Computed values

## the first intermediate in the aqueous cleavage of the Si-Si bond of SiH(OH)-SiH2 in the ring SiH(OH)(SiH2)5 (a cluster model of amorphous silicon) by F⁻, 3 further explicit waters, etchant at 1 mol/L, associative path; at this point: adduct
ωB97M-V/SMD//B3LYP-D4 results
Wiberg bond order (WBO) of the silicon–silicon bond to the leaving group: 0.94
partial charge on the central Si from IAO population analysis: 0.77 e
leaving Si atom charge (IAO): 0.14 e
Si–F Wiberg index for the newly created bond: 0.32

## P21/c-phase ZrO$_{2}$ with 3.12% of the cation sites taken by V and 1.56% of the anion sites taken by N, zero stress, one Zr$_{31}$VO$_{63}$N special quasirandom structure (SQS)
r2SCAN+rVV10 results
V effective coordination number: 3.0
mean bond length at V sites: 1.770 Å
Zr effective coordination number: 6.7
mean bond length at Zr sites: 2.142 Å
O effective coordination number: 3.4
mean bond length at O sites: 2.137 Å